| Formula | Space group | System | Theory | Remark | Result | experimental value |
|---|---|---|---|---|---|---|
| orthorhombic HgP2 | Pna21, orthorhombic | - | PBEsol | - | formation energy 0.00 eV per atom | - |
| monoclinic GaAlIn4N6 | Pm, monoclinic | [100] axis strained uniaxially by +1% | LDA | - | calculated band gap 0.21 eV | - |
| rhombohedral Al4Ag | R-3m, rhombohedral | [11-20] axis strained uniaxially by +2% | HSE06 | without LO-TO splitting | maximum zone-center phonon frequency (no LO-TO splitting) 329 cm⁻¹ | - |
| cubic Hg3CdS4 | P-43m, cubic | - | PBEsol | - | calculated band gap 0.00 eV | - |
| orthorhombic PdKRbBr4 | Pmmm, orthorhombic | applied [001]–[100] shear of +3.38% | PET-OMAD-S+D3(BJ) (machine-learned potential) | - | energy difference ΔE with respect to the unstrained lattice 1.204 meV/atom; shearing stress (τ) 0.351 GPa | - |
| monoclinic indium digermanate | - | biaxially strained by +1.5% in the (001) plane | GAM | - | calculated band gap 1.74 eV | unstrained In2Ge2O7 (C2/m): band gap 4.43 eV |
| tetragonal In3NaSb2Te2 | P-4m2, tetragonal | - | SevenNet-0 (machine-learned potential) | - | isotropic shear modulus μ (Hill approximation) 10.27 GPa; Hill-averaged Young's modulus 27.33 GPa; C11 42.73 GPa; C12 15.29 GPa; C13 21.58 GPa; C33 39.36 GPa | - |
| 2H-vanadium(IV) telluride | - | - | LDA (VWN) | - | density of states within about 0.2 eV of the Fermi energy 0.648 states/eV per atom; spin polarization around the Fermi energy -44.68 %; maximum atom-resolved spin moment 0.792 μB | - |
| Cs2KRhCl6 | Fm-3m | - | PET-OMat-S (machine-learned potential) | - | bulk modulus B 19 GPa | - |
| tetragonal In4AgNi | P4/mmm, tetragonal | - | PBEsol | - | bulk modulus B 75 GPa | - |
| wurtzite AlP | P63mc | -0.8% biaxial strain in the (0001) plane | r2SCAN | - | energy difference ΔE with respect to the unstrained lattice 1.686 meV/atom; average in-plane stress (tensile positive) -1.693 GPa | - |
| hexagonal Ti6Si2C | P-62m, hexagonal | - | LDA | - | formation energy -0.72 eV per atom | - |